Computed values

[rev-vdW-DF2] C (space group R-3m, rhombohedral), sheet, 2 layers thick: mean NN distance = 1.423 Å, z_max − z_min of the atomic positions = 3.529 Å, average spacing between adjacent layers = 3.529 Å
[DFT (r2SCAN)] Zr2N(001) (space group P4_2/mnm, tetragonal), 4.9 Å slab: mean NN distance = 2.126 Å, film thickness (nucleus to nucleus) = 3.165 Å, minimum nearest-neighbour distance = 2.068 Å
[DFT-PBE] ilmenite KSbO3(11-20), 8.2 Å slab: mean NN distance = 2.111 Å, film thickness (nucleus to nucleus) = 8.150 Å, minimum nearest-neighbour distance = 1.876 Å
[DFT-PBE] AlPdLi2(110) (space group F-43m, cubic), 10.8 Å slab: mean NN distance = 2.565 Å, film thickness (nucleus to nucleus) = 9.046 Å, minimum nearest-neighbour distance = 2.494 Å
[DFT-PBEsol] CuNiCo(110) (space group I4mm, tetragonal), 3.5 Å slab: mean NN distance = 2.346 Å, film thickness (nucleus to nucleus) = 1.756 Å, minimum nearest-neighbour distance = 2.284 Å
[DFT (r2SCAN)] RuC2(100) (space group Pmmn, orthorhombic), 3.8 Å slab: mean NN distance = 1.597 Å, film thickness (nucleus to nucleus) = 2.361 Å, minimum nearest-neighbour distance = 1.353 Å
[DFT-PBEsol] AuLi3(110) (space group Fm-3m, cubic), 6.6 Å slab: mean NN distance = 2.620 Å, film thickness (nucleus to nucleus) = 4.612 Å, minimum nearest-neighbour distance = 2.553 Å
[DFT (r2SCAN)] NaLaO2 (space group R-3m), (11-20) surface, 5.4 Å film: mean NN distance = 2.325 Å, film thickness (nucleus to nucleus) = 3.555 Å, minimum nearest-neighbour distance = 2.250 Å
[DFT-PBE] PtSnSe4(110) (space group Imma, orthorhombic), 10.9 Å slab: mean NN distance = 2.528 Å, film thickness (nucleus to nucleus) = 9.121 Å, minimum nearest-neighbour distance = 2.437 Å
[rev-vdW-DF2] beta-MgCl2, sheet, 4 layers thick: mean NN distance = 2.507 Å, z_max − z_min of the atomic positions = 20.27 Å, average spacing between adjacent layers = 5.838 Å
[DFT-PBEsol] galena (PbS) (space group Fm-3m, cubic), (001) face, 8.9 Å slab: mean NN distance = 2.854 Å, film thickness (nucleus to nucleus) = 5.735 Å, minimum nearest-neighbour distance = 2.840 Å
[DFT-PBEsol] Ag2Ba2CS(11-20) (space group P-6m2, hexagonal), 8.5 Å slab: mean NN distance = 2.490 Å, film thickness (nucleus to nucleus) = 8.182 Å, minimum nearest-neighbour distance = 2.021 Å